## wurtzite Ga0.67Sc0.33N(0001) thin-film capacitor with its top and bottom W(110) electrodes shorted together, film 8 cation planes thick with zigzag-chain ordering of the minority cation, bcc W electrode strained to the film's in-plane lattice, monodomain
r²SCAN+rVV10 results
remark: not checked against measurements
mean out-of-plane polar cation–anion off-centring in the bulk material: 0.58 Å